Calculated properties

DFT (PBE) gives a vanadium atom occupying a tungsten lattice site in TaWMoN₃ (P3m1) (site fraction 1/4) (remark: doubtful: it includes the strain energy of another functional's geometry) a substitution energy E_sub of -2.49 eV.
PBE+D3(BJ) gives a phosphorus atom occupying a selenium lattice site in NbMoS₂Se₂ (P6̄m2) (site fraction 1/8) a substitution energy E_sub of 1.36 eV.